At the SevenNet-l3i5 (machine-learned potential) level, InGa3AlAs5 (space group R3m) shows a cell volume per atom of 24.9 Å³ per atom.
In experiments on CdIn2Se4 (tetragonal pseudocubic, P-42m), the density is 5.54 g/cm³. At the HSE06 level, CdIn2Se4 (space group I4/m) shows a volumetric mass density of 5.174 g/cm3, an average nearest-neighbor distance of 2.635 Å, a unit-cell parameter a of 7.810 Å, a cell parameter along the c axis of 6.924 Å and a mean Se-site bond distance (CN = 3) of 2.661 Å.
At the LDA level, B3 BeS (remark: doubtful: it includes the strain energy of another functional's geometry) shows an energy relative to wurtzite of -6.37 meV per atom.
According to r2SCAN, ClF2Na (space group C2/m) has a theoretical minimum direct energy gap of 3.169 eV.
At the r²SCAN+D3(BJ) level, Mo2S7SeTa2 (space group P3m1) shows a heat of formation of -1.12 eV/atom.
At the HSE06 level, Cs2HgPo2 (space group C2/m) (uniaxial strain ∥ [001]: +1.5%, transverse dimensions constant) shows a theoretical band gap of 1.48 eV.
At the rev-vdW-DF2 level, Ag4GaInZn2 (space group Cmmm) shows a DOS near EF (about ±0.2 eV) of 0.291 states/eV per atom.
At the OFR2 level, Mg2N3Ta (space group Cmc2_1) shows a heat of formation of -1.22 eV/atom.